First-principles data

(0001) surface of β-Si3N4 with 6.0 OH and 6.0 NH groups per square nanometre, reaction N-H* + RuCp2 → N-Ru(C5H5)* + CpH (RuCp2 = bis(cyclopentadienyl)ruthenium), supercell area 1.50 nm², p_gas = 10 Pa / transition-state theory on ωB97M-V//r²SCAN+rVV10 (remark: r2SCAN+rVV10 missed its lab check on sticking probabilities; a higher saddle may lie on the way; a lower path may exist; a structure isn't fully relaxed; the slab has a lower form; with estimated vibrations) / log10(net TOF / s⁻¹) at 150 °C, without competing reactions -25.9 / log10(net TOF / s⁻¹) at 250 °C, without competing reactions -21.0 / log10(net TOF / s⁻¹) at 350 °C, without competing reactions -17.6 / log10(net TOF / s⁻¹) at 450 °C, without competing reactions -15.2
a-Al2O3 with an OH site density of 7.2 sites/nm², reaction [C4H9O3P]H* + Mo(NtBu)2(NMe2)2 → [C4H9O3P]Mo(NtBu)2(NMe2)* + HNMe2 (Mo(NtBu)2(NMe2)2 = bis(tert-butylimido)bis(dimethylamido)molybdenum) at a full inhibitor layer of butylphosphonic acid (bound by BuPO3H2 + OH* → PC4H10O3* + H2O; 5.4 per nm²), less one molecule per cell,, supercell area 1.11 nm², p_gas = 10 Pa / transition-state theory on ωB97M-V//r²SCAN+rVV10 (remark: not checked against measurements; a chelated product may be lower; an upper limit; crowded by its periodic images; one patch of a glass that a learned potential made; the reference layer relaxed to a lower form; the slab has a lower form; with estimated vibrations) / log10(net TOF / s⁻¹) at 150 °C, without competing reactions 4.2 / log10(net TOF / s⁻¹) at 250 °C, without competing reactions 4.1 / log10(net TOF / s⁻¹) at 350 °C, without competing reactions 4.1
a-Ta2O5 with an OH site density of 4.7 sites/nm², reaction [C5H7O2]* + MoCl5 → Cl* + [C5H7O2]MoCl4* at a full inhibitor layer of acetylacetone (enol) (bound by Hacac + OH* → C5H7O2* + H2O; 3.1 per nm²), less one molecule per cell,, supercell area 1.27 nm², p_gas = 10 Pa / transition-state theory on HSE06-D3(BJ)//r²SCAN+rVV10 (remark: not checked against measurements; in the adsorbed product the ligand only bridges to the surface; one patch of a glass that a learned potential made; the product can fall back, so it assumes a further step that takes 1 s; the slab has a lower form; with estimated vibrations) / log10(net TOF / s⁻¹) at 250 °C, without competing reactions -5.9 / log10(net TOF / s⁻¹) at 400 °C, without competing reactions -6.2 / log10(net TOF / s⁻¹) at 550 °C, without competing reactions -7.5
clean Ru(0001), reaction Hf(NMe2)4 → C8H23HfN4* + H* (by C-H scission; Hf(NMe2)4 = tetrakis(dimethylamido)hafnium) at a full inhibitor layer of 1,3-dimethylimidazol-2-ylidene (bound by IMe → C5H7N2* + ½ H2; 3.8 per nm²), less one molecule per cell,, supercell area 1.57 nm², p_gas = 10 Pa / transition-state theory on optB88-vdW//r²SCAN+rVV10 (remark: not checked against measurements; assumes that the H is carried off; with estimated vibrations) / log10(net TOF / s⁻¹) at 150 °C, without competing reactions -8.3 / log10(net TOF / s⁻¹) at 250 °C, without competing reactions -8.0 / log10(net TOF / s⁻¹) at 350 °C, without competing reactions -7.8
bare W(110), reaction [S]* + Mo(C6H6)2 → [S]Mo(C6H6)* + C6H6 at a full inhibitor layer of butanethiol (bound by BuSH → C4H9* + S* + ½ H2; 2.7 per nm²), 1.48 nm² cell, gas at 10 Pa / transition-state theory on rev-vdW-DF2//r²SCAN+rVV10 (remark: not checked against measurements; a structure isn't fully relaxed; an unconfirmed saddle; with estimated vibrations) / log10(net TOF / s⁻¹) at 150 °C, without competing reactions -19.1 / log10(net TOF / s⁻¹) at 250 °C, without competing reactions -15.6 / log10(net TOF / s⁻¹) at 350 °C, without competing reactions -13.2
AlN(0001) fully covered by NH2 and NH3 in a 3:1 ratio, one per top Al site, reaction NH2* + BuSH → SBu* + NH3 (BuSH = butanethiol), supercell area 1.00 nm², p_gas = 10 Pa / transition-state theory on rev-vdW-DF2//r²SCAN+rVV10 (remark: this method missed its lab check on sticking probabilities; the polar slab has an unscreened field; the saddle may be that of another motion) / log10(net TOF / s⁻¹) at 150 °C, without competing reactions -18.1 / log10(net TOF / s⁻¹) at 250 °C, without competing reactions -14.7 / log10(net TOF / s⁻¹) at 350 °C, without competing reactions -12.3 / log10(net TOF / s⁻¹) at 450 °C, without competing reactions -10.6
Cu2O(100) model of the Cu native oxide, with 5.6 bridging OH sites per nm², reaction RuCpEt(CO)2 → C9H9O2Ru* + H* (by C-H scission; RuCpEt(CO)2 = dicarbonyl(cyclopentadienyl)(ethyl)ruthenium), supercell area 1.43 nm², p_gas = 10 Pa / transition-state theory on HSE06-D3(BJ)//r²SCAN+rVV10 (remark: r2SCAN+rVV10 missed its lab check on sticking probabilities; a by-product's leaving isn't counted; the product can fall back, so it assumes a further step that takes 1 s; with estimated vibrations) / log10(net TOF / s⁻¹) at 150 °C, without competing reactions -6.7 / log10(net TOF / s⁻¹) at 250 °C, without competing reactions -5.9 / log10(net TOF / s⁻¹) at 350 °C, without competing reactions -7.0 / log10(net TOF / s⁻¹) at 450 °C, without competing reactions -7.9
bare Mo(110), reaction Mo(cht)(CO)3 → Mo(cht)(CO)3* (between the inhibitors; Mo(cht)(CO)3 = tricarbonyl(cycloheptatriene)molybdenum) at a full inhibitor layer of ethanol (bound by EtOH → C2H5O* + ½ H2; 5.9 per nm²), less one molecule per cell,, 1.54 nm² cell, gas at 10 Pa / transition-state theory on optB88-vdW//r²SCAN+rVV10 (remark: not checked against measurements; from a constrained structure, not a true saddle; the inhibitors move aside, over an unknown barrier; the reference layer relaxed to a lower form; the top may be a constrained point on the way into the layer; with estimated vibrations) / log10(net TOF / s⁻¹) at 150 °C, without competing reactions -10.1 / log10(net TOF / s⁻¹) at 250 °C, without competing reactions -9.0 / log10(net TOF / s⁻¹) at 350 °C, without competing reactions -8.1
hydroxylated monoclinic ZrO2(-111), with 4.5 bridging OH per nm², reaction O-H* + HfCp(OMe)3 → O-Hf(C5H5)(OMe)2* + MeOH (HfCp(OMe)3 = (cyclopentadienyl)trimethoxohafnium), 1.33 nm² cell, gas at 10 Pa / transition-state theory on optB88-vdW//r²SCAN+rVV10 (remark: r2SCAN+rVV10 missed its lab check on sticking probabilities; a lower path may exist; includes a rearrangement of the surface; with estimated vibrations) / log10(net TOF / s⁻¹) at 150 °C, without competing reactions -0.2 / log10(net TOF / s⁻¹) at 250 °C, without competing reactions 2.1 / log10(net TOF / s⁻¹) at 350 °C, without competing reactions 3.5 / log10(net TOF / s⁻¹) at 450 °C, without competing reactions 3.9
clean Cu(111), reaction [C6H6N]* + Hf(OiPr)4 → OiPr* + [C6H6N]Hf(OiPr)3 (Hf(OiPr)4 = tetraisopropoxohafnium) at a full inhibitor layer of aniline (bound by aniline → C6H6N* + ½ H2; 5.4 per nm²), supercell area 1.48 nm², p_gas = 10 Pa / transition-state theory on rev-vdW-DF2//r²SCAN+rVV10 (remark: not checked against measurements; a surface atom is drawn up, over an unknown barrier; an inhibitor lifts off the surface, over an unknown barrier; an unconfirmed saddle; with estimated vibrations) / log10(net TOF / s⁻¹) at 150 °C, without competing reactions -23.2 / log10(net TOF / s⁻¹) at 250 °C, without competing reactions -18.4 / log10(net TOF / s⁻¹) at 350 °C, without competing reactions -15.1
a-HfO2 with an OH site density of 6.7 sites/nm², reaction O-H* + TiCl4 → O-TiCl3* + HCl, supercell area 1.19 nm², p_gas = 10 Pa / transition-state theory on r²SCAN+rVV10 (remark: this method missed its lab check on sticking probabilities; includes a surface proton's move; one patch of a glass that a learned potential made; the adsorbed molecule has a nearly broken bond) / log10(net TOF / s⁻¹) at 150 °C, without competing reactions 3.7 / log10(net TOF / s⁻¹) at 250 °C, without competing reactions 4.2 / log10(net TOF / s⁻¹) at 350 °C, without competing reactions 4.2 / log10(net TOF / s⁻¹) at 450 °C, without competing reactions 4.2
a-SiO2 with an OH site density of 4.1 sites/nm², reaction Mo(CO)6 → Mo(CO)5* + CO at a full inhibitor layer of benzotriazole (bound by benzotriazole + OH* → C6H4N3* + H2O; 2.1 per nm²), less one molecule per cell,, supercell area 1.45 nm², p_gas = 10 Pa / transition-state theory on rev-vdW-DF2//r²SCAN+rVV10 (remark: not checked against measurements; one patch of a glass that a learned potential made; the reference layer relaxed to a lower form; the slab has a lower form; with estimated vibrations) / log10(net TOF / s⁻¹) at 150 °C, without competing reactions -10.3 / log10(net TOF / s⁻¹) at 250 °C, without competing reactions -8.2 / log10(net TOF / s⁻¹) at 350 °C, without competing reactions -6.8
amorphous Si2N2O functionalized with NH2 at 1.7/nm², OH at 3.4/nm² and NH at 3.4/nm², reaction N-H* + Hf(NMe2)4 → N-Hf(NMe2)3* + HNMe2 (Hf(NMe2)4 = tetrakis(dimethylamido)hafnium), supercell area 1.18 nm², p_gas = 10 Pa / transition-state theory on rev-vdW-DF2//r²SCAN+rVV10 (remark: this method missed its lab check on sticking probabilities; crowded by its periodic images; its edge-sharing tetrahedra may be unusually reactive; one patch of a glass that a learned potential made; the adsorbed molecule has a nearly broken bond; the saddle may be that of another motion; the slab has a lower form; with estimated vibrations) / log10(net TOF / s⁻¹) at 150 °C, without competing reactions -1.8 / log10(net TOF / s⁻¹) at 250 °C, without competing reactions -3.2 / log10(net TOF / s⁻¹) at 350 °C, without competing reactions -4.2 / log10(net TOF / s⁻¹) at 450 °C, without competing reactions -4.9
(110) face of silicon in which every outermost atom carries one hydrogen atom, reaction AsH3 → AsH2* + H* (opening one of the surface's Si-Si bonds), supercell area 1.25 nm², p_gas = 10 Pa / transition-state theory on rev-vdW-DF2//r²SCAN+rVV10 (remark: this method missed its lab check on sticking probabilities; the product can fall back, so it assumes a further step that takes 1 s; with estimated vibrations) / log10(net TOF / s⁻¹) at 150 °C, without competing reactions -22.0 / log10(net TOF / s⁻¹) at 250 °C, without competing reactions -17.5 / log10(net TOF / s⁻¹) at 350 °C, without competing reactions -14.4 / log10(net TOF / s⁻¹) at 450 °C, without competing reactions -13.4
wurtzite CoO(0001) with 5.7 bridging OH per nm² (a model of cobalt's native oxide), reaction HfCp(OMe)3 → Hf(C5H5)(OMe)2* + OMe* (HfCp(OMe)3 = (cyclopentadienyl)trimethoxohafnium), 1.40 nm² cell, gas at 10 Pa / transition-state theory on HSE06-D3(BJ)//r²SCAN+rVV10 (remark: r2SCAN+rVV10 missed its lab check on sticking probabilities; includes a rearrangement of the surface; other bonds change too; the product can fall back, so it assumes a further step that takes 1 s; the saddle may be that of another motion; with estimated vibrations) / log10(net TOF / s⁻¹) at 150 °C, without competing reactions 1.7 / log10(net TOF / s⁻¹) at 250 °C, without competing reactions 0.5 / log10(net TOF / s⁻¹) at 350 °C, without competing reactions -2.6 / log10(net TOF / s⁻¹) at 450 °C, without competing reactions -4.9
clean (100) surface of TiC, reaction SiMe3(NMe2) → SiMe3* + NMe2* (SiMe3(NMe2) = (dimethylamino)trimethylsilane), supercell area 1.21 nm², p_gas = 10 Pa / transition-state theory on optB88-vdW//r²SCAN+rVV10 (remark: r2SCAN+rVV10 missed its lab check on sticking probabilities; the product can fall back, so it assumes a further step that takes 1 s) / log10(net TOF / s⁻¹) at 150 °C, without competing reactions -9.4 / log10(net TOF / s⁻¹) at 250 °C, without competing reactions -8.5 / log10(net TOF / s⁻¹) at 350 °C, without competing reactions -9.1 / log10(net TOF / s⁻¹) at 450 °C, without competing reactions -10.0
(0001) facet of wurtzite-type ZnO bearing 5.6 bridging hydroxyl (OH) groups per square nanometer, reaction O-H* + SiMe3(NMe2) → O-SiMe3* + HNMe2 (SiMe3(NMe2) = (dimethylamino)trimethylsilane), supercell area 1.08 nm², p_gas = 10 Pa / transition-state theory on optB88-vdW//r²SCAN+rVV10 (remark: r2SCAN+rVV10 missed its lab check on sticking probabilities; a lower path may exist; includes a rearrangement of the surface; the polar slab has an unscreened field; with estimated vibrations) / log10(net TOF / s⁻¹) at 150 °C, without competing reactions -3.5 / log10(net TOF / s⁻¹) at 250 °C, without competing reactions -3.4 / log10(net TOF / s⁻¹) at 350 °C, without competing reactions -3.4 / log10(net TOF / s⁻¹) at 450 °C, without competing reactions -3.4
clean (100) surface of TiN, reaction Ru(PhEt)(Et-chd) → Ru(PhEt)* + Et-chd* (Ru(PhEt)(Et-chd) = (1-ethyl-1,4-cyclohexadiene)(ethylbenzene)ruthenium) at a full inhibitor layer of butylphosphonic acid (bound by BuPO3H2 → PC4H10O3* + ½ H2; 5.6 per nm²), supercell area 1.78 nm², p_gas = 10 Pa / transition-state theory on r²SCAN+rVV10 (remark: not checked against measurements; a structure isn't fully relaxed; a surface atom is drawn up, over an unknown barrier; from a constrained structure, not a true saddle; its electronic state is in doubt; the final products' energy is unknown; with estimated vibrations) / log10(net TOF / s⁻¹) at 150 °C, without competing reactions -125.0 / log10(net TOF / s⁻¹) at 250 °C, without competing reactions -101.3 / log10(net TOF / s⁻¹) at 350 °C, without competing reactions -85.3
Ge(100)-(2×1) with H-Ge-Ge-H surface dimers (one H per dimer atom), reaction Ge2H6 → GeH3* + GeH3*, supercell area 1.28 nm², p_gas = 10 Pa / transition-state theory on rev-vdW-DF2//r²SCAN+rVV10 (remark: this method missed its lab check on sticking probabilities; with estimated vibrations) / log10(net TOF / s⁻¹) at 150 °C, without competing reactions -23.0 / log10(net TOF / s⁻¹) at 250 °C, without competing reactions -18.5 / log10(net TOF / s⁻¹) at 350 °C, without competing reactions -15.5 / log10(net TOF / s⁻¹) at 450 °C, without competing reactions -13.2